crystal, symmetry, system, method, remark, result
ordered Hf0.5Zr0.5O2, Pc, "Rh_Hf defect, total magnetic moment 1 μB for q = -2 and 0 μB for q = -3, metastable configuration at q = -2", HISS, the host also self-traps holes; such values missed their lab check, emission width at 0 K (hole capture at charge -3) 0.52 eV
reactant-side complex in the gas-phase protolytic ligand exchange NbBr5 + HN(CH3)2 → Nb(N(CH3)2)Br4 + HBr, -, 2S+1 = 1, ωB97M-V//ωB97X-D3(BJ), not checked against measurements, enthalpy at 298 K relative to the separated reactants -117.2 kJ/mol
β-gallia, C2/m, "Ni_Ga defect, octahedral Ga site, +1 charge state, free-carrier scattering neglected, defect concentration 1×10²⁰ cm⁻³", r2SCAN + T-matrix and Boltzmann transport, this method missed its lab check on dopants that give free carriers; the defect's scattering is probably a little low; the change in the bonds probably reaches beyond the atoms calculated, mean phonon-defect scattering rate from the force-constant change alone (1.5 THz) 0.66 ns⁻¹; mean phonon-defect scattering rate from the force-constant change alone (2 THz) 2.4 ns⁻¹; mean phonon-defect scattering rate from the force-constant change alone (3 THz) 9.5 ns⁻¹; mean phonon-defect scattering rate from the force-constant change alone (4 THz) 33 ns⁻¹; mean phonon-defect scattering rate from the force-constant change alone (6 THz) 57 ns⁻¹
single Co adatom on Ag(111) with both in-plane lattice constants reduced by 3%, -, -, transition-state theory on r2SCAN+rVV10, "not checked against measurements; only a scale, as the barrier is under 3 kT", rate per path of hopping in the easiest direction (25 °C) 4.3e+11 s⁻¹; rate per path of hopping in the easiest direction (100 °C) 5.9e+11 s⁻¹; rate per path of hopping in the easiest direction (250 °C) 8.3e+11 s⁻¹; rate per path of hopping in the easiest direction (400 °C) 1e+12 s⁻¹
gaseous Zn(allyl)2, -, name: bis(allyl)zinc, binary-encounter-Bethe (BEB) theory on G0W0 levels//ωB97X-D3(BJ), not checked against measurements, "electron-impact ionization rate coefficient (Maxwellian electrons, kT = 2 eV) 7.6e-16 m³/s; electron-impact ionization rate coefficient (Maxwellian electrons, kT = 3 eV) 5.1e-15 m³/s; electron-impact ionization rate coefficient (Maxwellian electrons, kT = 5 eV) 2.9e-14 m³/s; electron-impact ionization rate coefficient (Maxwellian electrons, kT = 10 eV) 1.4e-13 m³/s"
a-In2O3, -, "In atom (bonded to 5 O; to 6 O without the defect; 2.18 Å from the defect) at an O vacancy (charge 0; the missing O was bonded to 4 In; nearest metals In at 1.8 Å, In at 1.9 Å, In at 2.2 Å, In at 2.9 Å and In at 3.5 Å)", r2SCAN, not checked against measurements; a learned potential made the glass; it may ionize in a larger cell; with the core hole its sign may differ, initial-state In 1s binding-energy shift (relative to its element's mean in the defect-free film) 0.61 eV; initial-state In 1s binding-energy shift (relative to the same atom without the defect) 0.36 eV
reaction of WO2Cl2 with CH3SH to form WO2(CH3S)Cl and HCl in the gas phase, -, -, PBE0-D3(BJ)//ωB97X-D3(BJ), the same calculation in ωB97M-V missed its lab check on activation energies, "activation enthalpy at 298 K (from separated reactants, singlet path) 38.2 kJ/mol"
amorphous In-Zn oxide (In:Zn = 1:3), -, "O atom (bonded to 1 In and 3 Zn; 2.28 Å from the defect) at an O vacancy (charge +2; the missing O was bonded to 4 Zn; nearest metals Zn at 1.5 Å, Zn at 1.9 Å, Zn at 2.8 Å, Zn at 2.9 Å and Zn at 3.0 Å)", r2SCAN, "such values missed their lab check; a learned potential made the glass; includes a lasting rearrangement of the glass; the sign means little, as η is near 1", quadrupole coupling C_Q of ¹⁷O 3.55 MHz; field-gradient asymmetry η 0.98